When NbWAl10 in P312 (+3% biaxial strain in the (0001) plane, other dimensions held) is calculated with r²SCAN (remark: doubtful), the near-Fermi-level density of states (DOS, window half-width ≈ 0.4 eV) is 0.287 states/eV per atom.
When W2Ta2SeTe7 in Pm is calculated with rev-vdW-DF2, the near-Fermi-level density of states (DOS, window half-width ≈ 0.4 eV) is 0.483 states/eV per atom.
We ran PBE on NiPtSi2 in Pmc21, No. 26 (+1.6% biaxial strain in the (010) plane) (remark: doubtful: the average over energy may be far from the value at the Fermi level itself, and can even change the other way) and found that its near-Fermi-level density of states (DOS, window half-width ≈ 0.4 eV) is 0.283 states/eV per atom.
We ran LDA on CuTe in P63mc, No. 186 and found that its near-Fermi-level density of states (DOS, window half-width ≈ 0.4 eV) is 0.676 states/eV per atom.
We ran r²SCAN on BaSrRuTiO6 in P4/nmm and found that its near-Fermi-level density of states (DOS, window half-width ≈ 0.4 eV) is 0.157 states/eV per atom, its DOS spin polarization near EF is -60.51 % and its highest spin moment of any atom is 1.129 Bohr magnetons.
When Cd3Sn2MgS6 in P4mm is calculated with vdW-DF-cx (remark: doubtful), the near-Fermi-level density of states (DOS, window half-width ≈ 0.4 eV) is 0.128 states/eV per atom.
When Mo6SbS8 in R-3, No. 148 (+1.5% biaxial strain in the (0001) plane) is calculated with GFN1-xTB (tight binding), the near-Fermi-level density of states (DOS, window half-width ≈ 0.4 eV) is 0.563 states/eV per atom, the E_strain is 4.468 meV atom⁻¹ and the mean in-plane stress σ∥ (positive = tensile) is 2.213 GPa.
We ran rVV10 on GeBi2Ga2Te7 in P-3m1, No. 164 (on the lattice of GeBi2Sb2Te7) and found that its near-Fermi-level density of states (DOS, window half-width ≈ 0.4 eV) is 0.388 states/eV per atom, its C11 is 16.90 GPa, its C12 is 45.40 GPa, its C13 is 11.09 GPa, its C33 is 17.39 GPa and its C44 is 2.09 GPa.